[hybrid DFT (HSE06)] Ir4RhAl5 (space group P4/mmm): calculated VBM–CBM gap = 0.0 eV
[HSEsol] In5Sr (space group P6/mmm), (10-10) face, 17.9 Å film: calculated VBM–CBM gap = 0.0 eV
[hybrid DFT (HSE06)] Hf4InGaN2 (space group P-6m2): calculated VBM–CBM gap = 0.0 eV
[DFT (r2SCAN)] CuAuV4C2 (space group P-6m2), (11-20) face, 5.8 Å film: calculated VBM–CBM gap = 0.0 eV
[HSEsol] SnCo2Hf4Sb (space group P-1): calculated VBM–CBM gap = 0.0 eV
[hybrid DFT (HSE06)] Sr2CaRuO6 (space group Fm-3m) (remark: not the ground state): calculated VBM–CBM gap = 0.0 eV
[GW (G₀W₀@HSE06)] SrMg5Te2Se4 (space group C2): calculated VBM–CBM gap = 2.6 eV
[TASK] Hf2SnSe6 (space group P-31m), sheet, 3 layers: calculated VBM–CBM gap = 0.8 eV
[hybrid DFT (HSE06)] CuPdSc2 (space group P4/mmm), (110) face, 6.9 Å film: calculated VBM–CBM gap = 0.0 eV
[HSE06+D3] H3OBr (space group R3m), sheet, 2 layers: calculated VBM–CBM gap = 5.8 eV
[hybrid DFT (HSE06)] Al2InBAs4 (space group R3m), (11-20) face, 3.9 Å film: calculated VBM–CBM gap = 2.3 eV
[hybrid DFT (HSE06)] MgCaSrAsSb (space group Cmc2_1), (110) face, 8.7 Å film: calculated VBM–CBM gap = 1.3 eV